First-principles data

formula, case, functional, remark, "core-level O 1s binding energy (from the vacuum level of the adsorbate-free surface, calibrated to one measured line) [eV]", core-level O 1s binding-energy shift (relative to the substrate's own line) [eV], initial-state part of the O 1s shift (relative to the substrate's own line) [eV], final-state (screening) part of the O 1s shift (relative to the substrate's own line) [eV]
"hydroxylated monoclinic HfO2(-111), with 2.3 terminal OH and 2.3 bridging OH per nm²", "surface O atom (bonded to 2 Hf, and to Ta of the adsorbate; 0.6 Å below the adsorbate-free surface's top heavy atom) beside the adsorbed product of the step O-Ta(NMe2)4* + H2O → O-Ta(NMe2)3(OH)* + HNMe2 (earlier: Ta(NMe2)5 binds at O-H and loses NMe2 as HNMe2), coverage 0.76 per nm²", r2SCAN ΔSCF on r2SCAN+rVV10 geometries, "its lab check passed, but had no case like this; the product may have lower forms", 535.13, -0.07, -0.02, -0.05